Computed values

Compound & Space group & System & Functional & Remark & Result & experimental value \\
\hline
GeSe$_4$Sn & P1 & - & DD-RSH-CAM & - & calculated maximum bandgap in the neighbourhood of the Fermi energy 2.788 eV; calculated electronic gap between occupied and empty levels 2.788 eV & - \\
(10$\bar{1}$0)-oriented Al$_3$CuGa$_2$Y$_3$ surface & P$\bar{6}$2m & d$_{slab}$ = 17.9 Å & PBEsol & - & vacuum work function 3.3 eV & - \\
(101)-oriented As$_2$KRh$_2$ surface & I4/mmm & d$_{slab}$ = 11.4 Å & HSE06 & - & calculated bandgap energy 0.0 eV & - \\
B$_5$Ir$_3$Mo$_2$ & Imm2 & neutral B vacancy (site 1 of 3), 50-atom host supercell & r2SCAN & - & DOS near E$_F$ (about ±0.4 eV) 0.354 states/eV per atom & - \\
Nb$_2$RhS$_6$ & C2/m & free-standing 2D crystal, 2-layer-thick film & rMS-RPBEl & doubtful & vacuum work function 5.9 eV & - \\
TaCuGe & Pnma & (001) surface, 11.1 Å film & r2SCAN & - & ⟨d$_{NN}$⟩ 2.490 Å; vertical distance between the film's topmost and bottommost nuclei 9.839 Å; shortest interatomic distance 2.379 Å & - \\
(100)-oriented Ni$_2$SnTi$_2$ surface & P4$_2$/mnm & d$_{slab}$ = 13.5 Å & r2SCAN & - & DOS near E$_F$ (about ±0.2 eV) 0.654 states/eV per atom & - \\
(100)-oriented AuHf$_2$Rh$_2$ surface & P4/mbm & d$_{slab}$ = 3.7 Å & HSE06 & doubtful: it includes the strain energy of another functional's geometry & surface energy σ 1.9 J/m^2 & - \\
TaPt2S2Se4 & Cm & sheet, 1 layer & rVV10 & - & ΔE$_f$ -0.4 eV atom⁻¹ & - \\
Ti3AgCu4 & Pmm2 & neutral Cu vacancy (next to 4 Ag, 6 Cu and 2 Ti), 32-atom cell, from the pure elements & PET-OMat-S (machine-learned potential) & - & formation enthalpy 0.9 eV & - \\
AgBaGaMg & R3m & - & PBEsol & - & DOS near E$_F$ (about ±0.4 eV) 0.642 states/eV per atom & - \\
RhNiAl & Fmmm & - & r2SCAN & - & V/N 15 Å^3/atom & - \\
β-zinc diphosphide & - & substitutional Al on the Zn site (site 1 of 2), substitution level 1/8 & LDA & - & energy of substitution 0.2 eV & - \\
baddeleyite-type titanium dioxide & P2$_1$/c & substitutional Te on the Ti site, substitution level 1/16 & r2SCAN & doubtful: two programs disagree under PBEsol & energy of substitution 8.1 eV & - \\
CrMo2Co5 & Cmmm & - & r2SCAN & doubtful & volumetric mass density 9.363 g/cm³; ⟨d$_{NN}$⟩ 2.539 Å; a-axis length 7.178 Å; cell length b 7.197 Å; c 3.698 Å; mean Cr–neighbor distance (12 nearest neighbors) 2.564 Å & - \\
Mg2CdZn2O5 & Imm2 & Cu substituting for Zn (site 1 of 2), 1 in 10 & HSE06 & - & energy of substitution 2.3 eV & - \\
cobalt(II) oxide (CoO) & P6$_3$mc & - & HISS & not the ground state & largest local spin magnetic moment μ$_{spin}$ 2.508 μB & CoO (NaCl type, Fm-3m): ordered moment = 3.8 μB (for Co, extrapolated to 0 K) \\
MgCu2In & P63/mmc & (11-20) surface, 10.9 Å film & r2SCAN & doubtful & DOS near E$_F$ (about ±0.2 eV) 0.394 states/eV per atom & - \\
GeSc$_3$Te$_2$ & C2/c & - & r2SCAN & - & ΔE$_f$ -1.3 eV atom⁻¹ & - \\
Au$_2$Cu$_3$Pt & C2/m & neutral Pt-on-Au antisite (site 2 of 3), 36-atom host supercell & r2SCAN+SOC & - & DOS near E$_F$ (about ±0.4 eV) 0.318 states/eV per atom & - \\
Fe$_2$Ni$_6$Pd & C2/m & - & HSE06 & - & DOS near E$_F$ (about ±0.2 eV) 0.325 states/eV per atom; spin polarisation near the Fermi level -31.79 %; largest local spin magnetic moment μ$_{spin}$ 3.454 μB & - \\
YPd9In2 & P4/mmm & neutral Y-on-In antisite, 24-atom cell & TM & - & DOS near E$_F$ (about ±0.4 eV) 0.656 states/eV per atom & - \\
AgRhF4 & P21/c & neutral Rh vacancy, 24-atom cell & r2SCAN & - & average outward relaxation of the first-neighbor shell around the defect 0.440 Å; maximum host-atom displacement 0.636 Å & - \\
MnPd2Ga & I4/mmm & - & r2SCAN & - & V/N 15 Å^3/atom & - \\